Compound & Space group & Method & Theoretical E$_{gap}$ [eV] \\
\hline
RbMgInO3 & Cmcm & HSE06 hybrid DFT & 3.58 \\